Task: estimate the DFT-LDA result for F in R-3m (at 2 GPa).
Answer: frequency of the lowest Γ-point optical mode (negative values denote imaginary frequencies) 26.90 cm-1

Q: What does DFT (PBEsol) give for ordered In₀.₂Ga₀.₈P in R3m (uniaxial [0001] strain of +1%)?
A: The frequency of the lowest Γ-point optical mode (negative values denote imaginary frequencies) is 47.45 cm-1.

Q: What does GAM give for Cd3 Mg1 Se1 Te3 in R3m?
A: The frequency of the lowest Γ-point optical mode (negative values denote imaginary frequencies) is 23.88 cm-1.

Q: What does rVV10 give for alpha-SnSe (under +2.25% shear between [010] and [100])?
A: The frequency of the lowest Γ-point optical mode (negative values denote imaginary frequencies) is 23.77 cm-1.

Q: What does r2SCAN meta-GGA give for FrK3Br4 in Cmmm (on the lattice of FrRb3Br4)?
A: The frequency of the lowest Γ-point optical mode (negative values denote imaginary frequencies) is 32.03 cm-1.

Task: estimate the r2SCAN meta-GGA result for Ca1 Cd1 S4 Zn2 in Amm2.
Answer: frequency of the lowest Γ-point optical mode (negative values denote imaginary frequencies) 48.54 cm-1, mean clamped-ion dielectric constant 5.015 and mean long-wavelength refractive index 2.239

Q: What does SevenNet-0+D3(BJ) (machine-learned potential) give for Bi1 In2 S2 Sb1 in Cm (uniaxial [010] strain of -2%)?
A: The frequency of the lowest Γ-point optical mode (negative values denote imaginary frequencies) is 17.49 cm-1.

Task: estimate the DFT (PBEsol) result for NbPt2 in Immm (+1% uniaxial strain along [010]).
Answer: frequency of the lowest Γ-point optical mode (negative values denote imaginary frequencies) 104.9 cm-1

Task: estimate the MACE-MPA-0 (machine-learned potential) result for Pb2Ge2STe3 in R3m.
Answer: frequency of the lowest Γ-point optical mode (negative values denote imaginary frequencies) 25.29 cm-1

Q: What does r2SCAN meta-GGA give for L21 MnCo₂Si (biaxially strained by +4.5% in the (110) plane)?
A: The frequency of the lowest Γ-point optical mode (negative values denote imaginary frequencies) is 227.2 cm-1.

Task: estimate the r2SCAN meta-GGA result for Bi1 Mg2 O6 Sb1 in R-3.
Answer: frequency of the lowest Γ-point optical mode (negative values denote imaginary frequencies) 99.52 cm-1

Task: estimate the DFT (PBEsol) result for Li1 Sb1 Te2 in P4mm.
Answer: frequency of the lowest Γ-point optical mode (negative values denote imaginary frequencies) 18.68 cm-1

Task: estimate the DFT (PBEsol) result for delafossite AgAlO₂ in R-3m (under +1.5% shear between [0001] and [11-20]).
Answer: frequency of the lowest Γ-point optical mode (negative values denote imaginary frequencies) 99.47 cm-1, mean clamped-ion dielectric constant 6.018 and mean long-wavelength refractive index 2.453

Q: What does r2SCAN meta-GGA give for Cd1 Ge1 O5 Sn1 in C2/c?
A: The frequency of the lowest Γ-point optical mode (negative values denote imaginary frequencies) is 27.43 cm-1.

Q: What does DFT (PBEsol) give for Hg1 Ti8 in I4/mmm?
A: The frequency of the lowest Γ-point optical mode (negative values denote imaginary frequencies) is 100.8 cm-1.

Task: estimate the r2SCAN meta-GGA result for Sn3Si2Ge in Imm2 (-1% biaxial strain in the (001) plane).
Answer: frequency of the lowest Γ-point optical mode (negative values denote imaginary frequencies) 63.41 cm-1

Q: What does DFT (PBEsol) give for PbGe5Si2 in P3m1?
A: The frequency of the lowest Γ-point optical mode (negative values denote imaginary frequencies) is 29.56 cm-1.

Q: What does HSE06 hybrid DFT give for CrB-type YSi (+1.6% axial strain along [100] at fixed cross-section)?
A: The frequency of the lowest Γ-point optical mode (negative values denote imaginary frequencies) is 149.7 cm-1.

Q: What does HSE06 hybrid DFT give for SrGaN in P4/nmm?
A: The frequency of the lowest Γ-point optical mode (negative values denote imaginary frequencies) is 59.89 cm-1.

Task: estimate the HSE06 hybrid DFT result for Nb1 O6 Pb2 Zr1 in R3m (remark: doubtful: a missing or small moment may come from starting with too little spin, or none).
Answer: frequency of the lowest Γ-point optical mode (negative values denote imaginary frequencies) -37.82 cm-1

Task: estimate the r2SCAN meta-GGA result for Bi1 O2 Y2 in I4/mmm (biaxially strained by -1.2% in the (100) plane).
Answer: frequency of the lowest Γ-point optical mode (negative values denote imaginary frequencies) 61.23 cm-1

Q: What does WC give for ordered Ba₀.₅Ca₀.₅S in R-3m?
A: The frequency of the lowest Γ-point optical mode (negative values denote imaginary frequencies) is 107.9 cm-1.

Q: What does r2SCAN+D3(BJ) give for As1 Ir1 S1 in P2₁3 (fixed IrSbS cell)?
A: The frequency of the lowest Γ-point optical mode (negative values denote imaginary frequencies) is 110.9 cm-1, the mean clamped-ion dielectric constant is 15.15, the mean long-wavelength refractive index is 3.892 and the birefringence Δn (ne − no) is 0.000.

Q: What does DFT (PBEsol) give for RuTi3CN in Amm2?
A: The frequency of the lowest Γ-point optical mode (negative values denote imaginary frequencies) is -49.01 cm-1.